- Fe2Co3Ni3 in P-4m2, +1% biaxial strain in the (001) plane: MEAM (force field) energy difference ΔE with respect to the unstrained lattice 1.775 meV/atom, direction-averaged in-plane stress σip (positive for tension) 2.466 GPa
- rock-salt ZnS in Fm-3m: MACE-MPA-0 (machine-learned potential) formation energy from the elements -0.51 eV/atom; vs experimental value: ZnS (phase not stated): formation enthalpy = -205.3 kJ/mol (298 K)
- Sn3C2Ge in P3m1: PET-OMAD-S (machine-learned potential) volume per atom 19.6 Å³/atom
- Pb4SSe3 in Imma: HSE06 hybrid DFT theoretical E_gap 0.68 eV
- MgCo2V2O8 in C2/m, No. 12: PBE+U volume per atom 11.4 Å³/atom
- ZrSSe in P-6m2, No. 187: optB88-vdW volume per atom 24.3 Å³/atom
- Rb2PdF6 in Fm-3m, No. 225, (001) biaxial strain, ε∥ = -3%, ε⊥ = 0: rev-vdW-DF2 energy difference ΔE with respect to the unstrained lattice 4.651 meV/atom, direction-averaged in-plane stress σip (positive for tension) -1.588 GPa
- Ti6VSiC4 in P-6m2, No. 187, under biaxial strain of +3% in the (10-10) plane: DFT (PBEsol) net spin moment 0.06 μB per atom